DFT results

crystal & space group & system & functional & ML force field W_adh for the interface with Ag(001) (MLFF-optimised structure, not re-optimised by DFT) [J m⁻²] & wetting ratio with the silver (001) surface predicted by a machine-learning force field on a geometry optimised by that force field and not by DFT & interface energy with Ag(001) from a machine-learned potential (structure relaxed with that potential, not DFT) [J m⁻²] \\
\hline
tetragonal Sc2Cu2Sr3O5S2 & I4/mmm & partner: Ag(001) & a learned potential, on a structure that it relaxed and DFT didn't & 1.38 & 0.53 & 0.82 \\